DFT results

PET-OMAD-S+D3(BJ) (machine-learned potential) gives monoclinic Sr3Ga2As4 (C2/c, no. 15) (-0.8% (100) biaxial strain) a mean atomic volume of 24.9 A^3/atom.
SevenNet-0 (machine-learned potential) predicts that triclinic BaGa (P-1, no. 2) has a mean atomic volume of 34.8 A^3/atom.
MACE-MPA-0 (machine-learned potential) predicts that tetragonal ThCuPO (P4/nmm, no. 129) (-2% (110) biaxial strain) has a mean atomic volume of 15.4 A^3/atom.
PBEsol gives rhombohedral In6O (R-3m, no. 166) a mean atomic volume of 30.4 A^3/atom.
HSE06+D3(BJ) gives Si2C3 (Imma) (+2.4% biaxial strain in the (010) plane) a mean atomic volume of 10.8 A^3/atom.
PBEsol gives rhombohedral Ga3N2As (R3, no. 146) (at a pressure of 1.5 GPa) a mean atomic volume of 14.5 A^3/atom.
HSE06 gives rhombohedral YPd4Cu2Si (R-3m, no. 166) (-1.5% (0001) biaxial strain) a mean atomic volume of 15.1 A^3/atom.
PET-MAD-S 1.6 (machine-learned potential) predicts that monoclinic Pb4ZnSeTe4 (Cm, no. 8) has a mean atomic volume of 34.4 A^3/atom.
PBEsol gives monoclinic Cu2In3Sn2 (C2/m, no. 12) a mean atomic volume of 21.2 A^3/atom.
MACE-MPA-0 (machine-learned potential) predicts that rhombohedral Al5N2PAs2 (R3m, no. 160) has a mean atomic volume of 17.2 A^3/atom.
HSE06+D3(BJ) predicts that orthorhombic nitrosyl bromide (Pnma, no. 62) has a mean atomic volume of 21.1 A^3/atom.
PBEsol predicts that tetragonal Ta3NbRu4 (I4/mmm, no. 139) (uniaxial strain ∥ [110]: +1.6%) has a mean atomic volume of 15.6 A^3/atom.